Calculated properties

With MACE-MPA-0 (machine-learned potential), we obtain for inverse trirutile Cr2TeO6 (under biaxial strain of +0.75% in the (001) plane) (remark: not the ground state) an E(ε) − E(0) of 1.177 meV/atom and an average in-plane stress (tensile positive) of 2.297 GPa.
Experiment gives ZnS (β, F-43m) at ambient pressure a band gap of 3.66 eV. With HSE06@PBE, we obtain for cubic ZnS (at 4 GPa) a theoretical minimum vertical band gap of 3.418 eV.
With PET-OMAD-S (machine-learned potential), we obtain for an ultrathin sheet of ordered WSe1.5S0.5 (under an in-plane biaxial strain of -2%) (remark: without LO-TO splitting) a top zone-centre optical mode of 398 cm-1.
With DFT (LDA), we obtain for Cs3FBr2 (P-6m2) (remark: without LO-TO splitting) a top zone-centre optical mode of 171 cm-1.
Calculations on SnSiO4 (Cmmm) (Pm order with 67% unlike pairs) with rigid-ion Morse (force field) yield a relative energy E_rel (reference: Pmn21 ordering) of -8.444 meV/atom.
Calculations on K2SrC2O6 (R-3m) with DFT (PBEsol) yield a c33 of 54.08 GPa, a c44 of 13.67 GPa, a Poisson's ratio from the Hill-averaged bulk and shear moduli of 0.312, a longitudinal sound speed in the polycrystalline material of 5.009 km/s, an aggregate shear-wave velocity V_S of 2.620 km/s and a Debye temperature derived from elastic moduli of 355.6 K.
In the lab, VN (Fm-3m) shows a formation enthalpy of -217.2 kJ/mol (298 K). With revPBE, we obtain for hexagonal VN (P63mc) an enthalpy of formation of -0.89 eV atom⁻¹.
With rSCAN, we obtain for cubic LaAl6 (Pm-3m) an enthalpy of formation of 0.45 eV atom⁻¹.
Calculations on tetragonal Sr2AlTaO6 (P4/mmm) with MACE-MPA-0 (machine-learned potential) yield a Voigt–Reuss–Hill shear modulus of 100.6 GPa, an E_VRH of 249.7 GPa, a c11 of 330.0 GPa, a c12 of 94.85 GPa, a c13 of 95.98 GPa and a c33 of 233.7 GPa.
With GW (G0W0@PBEsol), we obtain for O3-LiCoO2 a theoretical bandgap of 1.82 eV.
With DFT (PBE), we obtain for CoIr (P63/mmc) (remark: not the ground state) an average DOS within approximately ±0.2 eV of the Fermi level of 1.412 states/eV per atom, a mean Fermi velocity ⟨v_F⟩ of 3.096 10⁵ m/s, a spin polarization near E_F of -13.73 %, a largest single-site spin moment (m_max) of 1.528 μ_B, a polarization-averaged intraband plasma energy of 6.189 eV and a ħω_p,ab of 6.380 eV.
With PBEsol+D3(BJ), we obtain for Ga2TeSe (P-3m1) an average volume per atom of 26.1 Å³ per atom.